According to hybrid DFT (HSE06), O_{N}–O_{N} in h-BN (space group P63/mmc, No. 194) (at the measured lattice, charge -1, spin 1/2, about C1 symmetry, nucleus: B with 1 O at 1.41 Å, 1 N at 1.58 Å and 1 B at 1.63 Å, with the most spin) (remark: the sign means little, as η is near 1) has a nuclear quadrupole coupling constant of ¹¹B of 2.28 MHz and an EFG asymmetry parameter η of 0.93.